Simulation summary

PBEsol + dilute-defect thermodynamics gives palladium monosilicide in Pnma (off-stoichiometric, +0.2 at.% Pd) (remark: the same calculation in r2SCAN missed its lab check on diffusion in compounds; a lower path may exist) an effective activation energy for Pd vacancy-mediated diffusion along the a axis at 300 °C (formation + migration) of 4.14 eV, a Q_eff ∥ a (300 °C, Pd antisite-vacancy pair, formation + migration) of 1.56 eV, a Q_eff ∥ a (300 °C, Si antisite-vacancy pair, formation + migration) of 7.09 eV, a Q_eff for a-axis diffusion via divacancies at 300 °C, E_f + E_m of 2.62 eV and an effective activation energy for Si interstitial-mediated diffusion along the a axis at 300 °C (formation + migration) of 4.49 eV.
RPBE + dilute-defect thermodynamics predicts that Pd2Al3 in P-3m1 (0.2 at.% excess Al) (remark: the same calculation in r2SCAN missed its lab check on diffusion in compounds; a lower path may exist) has an E_a,eff for V_Pd-mediated diffusion along [001] at 300 °C (formation + migration) of 2.72 eV, an Arrhenius activation energy of D_c for the Al antisite-vacancy pair at 300 °C, including defect formation and migration of 2.68 eV, an Arrhenius activation energy of D_c for the Pd antisite-vacancy pair at 300 °C, including defect formation and migration of 5.34 eV, an effective diffusion activation energy parallel to c at 300 °C, divacancy mechanism, including formation and migration terms of 3.64 eV and an effective activation energy of Pd interstitial diffusion along the c axis at 300 °C (formation + migration) of 4.91 eV.
r2SCAN + dilute-defect thermodynamics gives palladium silicide in P-62m (off-stoichiometric, +0.2 at.% Si) (remark: this method missed its lab check on diffusion in compounds; the crystal distorts easily, so it may depend on the cell) an effective activation energy for Pd-vacancy-mediated diffusion in the basal plane at 300 °C (formation + migration) of 1.54 eV and an in-plane (basal) effective diffusion activation energy for interstitial Pd at 300 °C, sum of formation and migration energies of 1.22 eV.